At the r²SCAN+rVV10 level, AgMoPO4F2 [P-1] shows a density of 4.72 g/cm³, an energy above competing phases of 39 meV/atom, a cohesive energy of 5.00 eV/atom and a states at Fermi level of 0.03 per eV per atom. According to r²SCAN, CuIn2Si2N5 [Aea2] has a density of 5.67 g/cm³, an energy above competing phases of 112 meV/atom and a cohesive energy of 4.72 eV/atom.